Task: estimate the r²SCAN ΔSCF on r²SCAN+rVV10 geometries result for a surface O atom (bonded to 3 Al; 0.7 Å below the surface's top heavy atom) of clean amorphous Al$_{2}$O$_{3}$ (remark: one small patch, and a learned potential made the glass).
Answer: core-level O 1s binding energy (from the vacuum level, calibrated to one measured line) 536.45 eV, core-level O 1s binding-energy shift (relative to the substrate's own line) -0.42 eV, initial-state part of the O 1s shift (relative to the substrate's own line) -0.65 eV and final-state (screening) part of the O 1s shift (relative to the substrate's own line) 0.23 eV

Q: What does r²SCAN ΔSCF on r²SCAN+rVV10 geometries give for a surface O atom (bonded to Si, and to Ga of the adsorbate; 0.5 Å below the adsorbate-free surface's top heavy atom) beside reacted GaMe3 (split into C2H6Ga (on O) and CH3 (on Si)) on CH$_{3}$-functionalized a-SiO$_{2}$ with 4.1 Si-CH$_{3}$ sites per nm² (adsorption density 0.69 nm⁻²) (remark: its lab check passed, but had no case like this; one small patch, and a learned potential made the glass; other products may be lower)?
A: The core-level O 1s binding energy (from the vacuum level of the adsorbate-free surface, calibrated to one measured line) is 535.96 eV, the core-level O 1s binding-energy shift (relative to the substrate's own line) is -1.37 eV, the initial-state part of the O 1s shift (relative to the substrate's own line) is -0.93 eV and the final-state (screening) part of the O 1s shift (relative to the substrate's own line) is -0.44 eV.

Task: estimate the PBEsol ΔSCF on r²SCAN+rVV10 geometries result for a surface O atom (bonded to 2 Ga and In, and to Zn of the adsorbate; 2.4 Å below the adsorbate-free surface's top heavy atom) beside intact adsorbed ZnCl2 on a-InGaZnO$_{4}$ (6.9 OH/nm²) (adsorption density 0.86 nm⁻²) (remark: its lab check passed, but had no case like this; one small patch, and a learned potential made the glass; the surface is metastable, as it has a lower form; a bond of the surface opens).
Answer: core-level O 1s binding energy (from the vacuum level of the adsorbate-free surface, calibrated to one measured line) 536.02 eV and core-level O 1s binding-energy shift (relative to the substrate's own line) 1.38 eV

Q: What does r²SCAN ΔSCF on r²SCAN+rVV10 geometries give for a surface O atom (bonded to 3 Hf, and to Hf of the adsorbate; 1.4 Å below the adsorbate-free surface's top heavy atom) beside the adsorbed product of the step O-H* + O-Hf(NMe2)3* → (O)2Hf(NMe2)2* + HNMe2 (earlier: Hf(NMe2)4 binds at O-H and loses NMe2 as HNMe2) on hydroxylated m-HfO$_{2}$(-111) with terminal and bridging OH coverages of 2.3 and 2.3 nm⁻² (adsorption density 0.76 nm⁻²) (remark: its lab check passed, but had no case like this; the product may have lower forms)?
A: The core-level O 1s binding energy (from the vacuum level of the adsorbate-free surface, calibrated to one measured line) is 534.79 eV, the core-level O 1s binding-energy shift (relative to the substrate's own line) is -0.41 eV, the initial-state part of the O 1s shift (relative to the substrate's own line) is -0.35 eV and the final-state (screening) part of the O 1s shift (relative to the substrate's own line) is -0.06 eV.

Task: estimate the RPBE ΔSCF on r²SCAN+rVV10 geometries result for an O atom (bonded to C, and to Si of the surface) of intact adsorbed acetone on bare NiSi(010), in the setting Pnma, whose b is the shortest axis (coverage 0.89 per nm²) (remark: its lab check passed, but had no case like this; the thin slab distorts; the surface is metastable, as it has a lower form).
Answer: core-level O 1s binding energy (from the Fermi level, calibrated to one measured line) 530.92 eV